Computed values

Crystal  Case  Functional  Remark  Result
a Ge dangling bond (backed by two Ge and one O) with added OH near the interface of GeO2 on Ge(001)  0.8 Å into the Ge from interface 1  HISS  one site in one model; the site was built around H, so may be tight; a lower structure may be missing; the passivant also bonds to other atoms; its depth differs with its charge; not checked against measurements  binding energy (positive if bound) relative to a free OH radical (charge 0 before and after) 3.79 eV; binding energy (positive if bound) relative to a free OH radical (Fermi level at the VBM of Ge) 3.72 eV; binding energy (positive if bound) relative to a free OH radical (Fermi level at mid-gap of Ge) 3.79 eV; binding energy (positive if bound) relative to a free OH radical (Fermi level at the CBM of Ge) 3.38 eV
N vacancy with added OH near the interface of Si3N4 on the polar faces of GaN  1.2 Å from the Ga-face GaN (0001) interface (interface 1) into the amorphous Si<sub>3</sub>N<sub>4</sub>  HISS  one site in one model; the passivant doesn't stay bonded at the defect; not checked against measurements  binding energy (positive if bound) relative to a free OH radical (charge +2 before and after) 8.04 eV; binding energy (positive if bound) relative to a free OH radical (charge +1 before and after) 5.79 eV; binding energy (positive if bound) relative to a free OH radical (charge 0 before and after) 6.53 eV; binding energy (positive if bound) relative to a free OH radical (Fermi level at the VBM of GaN) 6.44 eV; binding energy (positive if bound) relative to a free OH radical (Fermi level at mid-gap of GaN) 6.93 eV; binding energy (positive if bound) relative to a free OH radical (Fermi level at the CBM of GaN) 5.83 eV
N dangling bond (backed by three Ga) with added OH near the interface of Al2O3 on GaN(0001)  at a depth of 1.3 Å in GaN, measured from interface 2 between its N face (000-1) and Al<sub>2</sub>O<sub>3</sub>  HSE06 hybrid DFT  one site in one model; the site was built around H, so may be tight; a lower structure may be missing; its depth differs with its charge; not checked against measurements  binding energy (positive if bound) relative to a free OH radical (charge 0 before and after) 2.10 eV; binding energy (positive if bound) relative to a free OH radical (Fermi level at the VBM of GaN) 2.10 eV; binding energy (positive if bound) relative to a free OH radical (Fermi level at mid-gap of GaN) 1.85 eV; binding energy (positive if bound) relative to a free OH radical (Fermi level at the CBM of GaN) 0.24 eV